Compound; Space group; Method; Effective mass of electrons [m_e]
lithium plutonium tin selenide (Li₂PuSn₃Se₆); No. 12; r2SCAN+rVV10; 4.50
rubidium magnesium gold telluride (RbMgAuTe₂); No. 67; r2SCAN+rVV10; 0.42